First-principles data

* baddeleyite (ZrO$_{2}$), platinum dopant on a zirconium site (Pt$_\text{Zr}$), charge -2, atom: Zr with 7 O at 1.96 to 2.30 Å, 4.1 Å from the defect: r2SCAN ΔSCF (remark: such values missed their lab check, which had only other elements) change in zirconium 3d binding energy from its perfect-crystal value -0.67 eV, Zr 3d initial-state CLS vs. defect-free bulk -0.64 eV, final-state term of the Zr 3d CLS (referenced to the defect-free bulk) -0.03 eV